r2SCAN run on rhombohedral NaRuF6 in R-3, No. 148 finished: 4d orbital population per Ru atom (occupied states) = 5.2, normalized first moment of the occupied Ru 4d projected density of states about the VBM = -4.19 eV, 2p orbital population per F atom (occupied states) = 5.5, normalized first moment of the occupied F 2p projected density of states about the VBM = -2.89 eV
r2SCAN run on tetragonal NiAgAu in P4/nmm, No. 129 finished: 3d orbital population per Ni atom (occupied states) = 8.9, occupied Ni 3d band center relative to the Fermi level = -1.77 eV, 4d orbital population per Ag atom (occupied states) = 9.9, occupied Ag 4d band center relative to the Fermi level = -4.66 eV, 5d orbital population per Au atom (occupied states) = 9.7, occupied Au 5d band center relative to the Fermi level = -4.57 eV
r2SCAN+rVV10 run on Bi3AsS6 in P21/m finished: 3p orbital population per S atom (occupied states) = 4.6, normalized first moment of the occupied S 3p projected density of states about the VBM = -2.43 eV
r2SCAN+rVV10 run on monoclinic La4BiTeSe2 in P2/m, No. 10 finished: 5d orbital population per La atom (occupied states) = 2.1, 4f orbital population per La atom (occupied states) = 0.2, occupied La 4f band center relative to the Fermi level = -2.04 eV, 6s orbital population per Bi atom (occupied states) = 1.5, occupied Bi 6s band center relative to the Fermi level = -10.83 eV, 6p orbital population per Bi atom (occupied states) = 3.7
r2SCAN+U run on monoclinic NaCuF3 in P21/c, No. 14 finished: 3d orbital population per Cu atom (occupied states) = 9.1, normalized first moment of the occupied Cu 3d projected density of states about the VBM = -3.18 eV, 2p orbital population per F atom (occupied states) = 5.8, normalized first moment of the occupied F 2p projected density of states about the VBM = -3.24 eV
r2SCAN run on Bi4B6O15 in C2/c finished: 2p orbital population per O atom (occupied states) = 4.9, normalized first moment of the occupied O 2p projected density of states about the VBM = -3.35 eV
r2SCAN run on cubic InAl3As4 in P-43m, No. 215 finished: 5s orbital population per In atom (occupied states) = 1.0, normalized first moment of the occupied In 5s projected density of states about the VBM = -5.61 eV, 5p orbital population per In atom (occupied states) = 1.7, 3p orbital population per Al atom (occupied states) = 1.7, 4s orbital population per As atom (occupied states) = 1.4, normalized first moment of the occupied As 4s projected density of states about the VBM = -10.65 eV
r2SCAN run on orthorhombic Mg5In4Sn2 in Pbam, No. 55 finished: 5p orbital population per Sn atom (occupied states) = 3.3, occupied Sn 5p band center relative to the Fermi level = -2.75 eV